According to HISS, hydrogen interstitial (H_i) in low-density amorphous InGaZnO<sub>4</sub>, density 4.75 g/cc (168-atom sample no. 8) (remark: a learned potential made the glass; not checked against measurements) has a transition level below conduction band (+1/-1, between each charge's most stable site, counting only the hydride at -1) of -0.47 eV and a transition level below conduction band (+1/-1, between each charge's most stable site) of -0.08 eV.

At the transition-state theory on ωB97M-V//r²SCAN+rVV10 level, the reaction Ru(dmbd)(CO)3 → Ru(dmbd)(CO)2* + CO (Ru(dmbd)(CO)3 = tricarbonyl(2,3-dimethylbutadiene)ruthenium) at a full inhibitor layer of trimethoxy(propyl)silane (bound by Si(nPr)(OMe)3 + H* → SiC5H13O2* + CH4O; 2.8 per nm²), less one molecule per cell, on amorphous SiO2 with 4.1 OH per nm² (1.45 nm² cell, gas at 10 Pa) (remark: not checked against measurements; from a constrained structure, not a true saddle; one patch of a glass that a learned potential made; the products lie above the transition state; the slab has a lower form; with estimated vibrations) shows a log10 of the rate constant of the reaction from the adsorbed state in s⁻¹ (250 °C) of -8.0.

At the transition-state theory on rev-vdW-DF2//r²SCAN+rVV10 level, the etch step *RuO2F + *F → RuO2F2(g) (the Ru is an adatom, and takes F from the terrace) on Ru(0001) with its terrace covered by 4.0 F per nm² (1.01 nm² cell) (remark: not checked against measurements; a higher saddle may lie on the way; a structure isn't fully relaxed; the path was followed in a higher electronic state; the products lie above the transition state) shows a log10 of the rate constant of crossing the barrier in s⁻¹ (25 °C) of 0.5, a log10 of the rate constant of crossing the barrier in s⁻¹ (250 °C) of 6.1 and a log10 of the rate constant of crossing the barrier in s⁻¹ (600 °C) of 9.1.

At the HISS level, the Si_C defect near the polar-face SiO<sub>2</sub>/4H-SiC interface (6.4 Å into the 4H-SiC from interface 1, the Si face, (0001), of 4H-SiC against SiO2, at a site bonded to 4 Si) (remark: one site in one model; one charge is only metastable; the same calculation in HSE06 missed its lab check) shows a transition level above valence band of 4H-SiC (+2/+1) of -0.23 eV.

According to HSE06-D3(BJ)//r²SCAN+rVV10, the etch step (*Ge)2(*GeH)SiF + HF(g) + H2O(g) → (*Ge)2SiF2 + *GeH2 + H2O(g) (HF breaking the Si-Ge dimer bond, with H2O as the proton's relay; Ge in place of three of the site's Si neighbours) on Si(100)-(2×1):H with one H on each dimer atom (1.18 nm² cell) (remark: not checked against measurements) has a co-adsorption energy of both molecules before reaction (negative if bound) of -0.72 eV, a reaction energy (from the separated reactants to the separated products) of -1.25 eV, a reaction energy (from the separated reactants to the adsorbed products, before desorption) of -1.45 eV and a desorption energy of the gaseous product of 0.20 eV.

At the transition-state theory on optB88-vdW//r²SCAN+rVV10 level, the reaction [C4H10O3P]H* + HfCp(NMe2)3 → [C4H10O3P]Hf(C5H5)(NMe2)2* + HNMe2 (HfCp(NMe2)3 = (cyclopentadienyl)tris(dimethylamido)hafnium) at a full inhibitor layer of butylphosphonic acid (bound by BuPO3H2 → PC4H10O3* + ½ H2; 5.4 per nm²) on bare W(110) (1.48 nm² cell, gas at 10 Pa) (remark: not checked against measurements; from a constrained structure, not a true saddle; the final products' energy is unknown; with estimated vibrations) shows a log10 of the net rate per site in s⁻¹, ignoring competing reactions (150 °C) of -70.6, a log10 of the net rate per site in s⁻¹, ignoring competing reactions (250 °C) of -58.5 and a log10 of the net rate per site in s⁻¹, ignoring competing reactions (350 °C) of -50.2.

At the r²SCAN ΔSCF on r²SCAN+rVV10 geometries level, a Br atom (bonded to 3 Rh of the surface; one of 2 alike) of reacted Br2 (split into 2 × Br (on Rh)) on uncovered (111) face of rhodium (coverage 1.01 per nm²) (remark: other products may be lower) shows a core-level Br 3d5/2 binding energy (from the Fermi level, calibrated to one measured line) of 69.04 eV.

At the r²SCAN + SOC + Boltzmann transport with a constant mean free path level, K2SnBi (Pbcm) (r2SCAN structure, axes c < a < b) (remark: not checked against measurements; without dispersion, so weakly bound layers or chains may lie too far apart) shows a transverse orbital magnetoresistance Δρ/ρ (averaged over three axes, with field times mean free path at 100 T nm) of 5.4 %, a transverse orbital magnetoresistance Δρ/ρ (averaged over three axes, with field times mean free path at 1000 T nm) of 100 %, a longitudinal orbital magnetoresistance Δρ/ρ (averaged over three axes, with field times mean free path at 100 T nm) of 1.5 % and a longitudinal orbital magnetoresistance Δρ/ρ (averaged over three axes, with field times mean free path at 1000 T nm) of 8.1 %.